Computed values

formula, case, functional, remark, "initial-state shift in Zr 3d core-electron binding energy (ΔCEBE) from its perfect-crystal value, for a single atom 3.4 Å from the defect center [eV]", "initial-state shift in Zr 3d core-electron binding energy (ΔCEBE) from its perfect-crystal value, for a single atom 4.8 Å from the defect center [eV]", "initial-state contribution to the Zr 3d XPS binding-energy shift from the pristine crystal, averaged over 2 atoms 5.1 Å from the defect centre [eV]"
baddeleyite (zirconia), "Al_{Zr}–Al_{Zr} pair, charge state 0", r2SCAN, "such values missed their lab check, which had only other elements", 0.03, 0.19, -0.15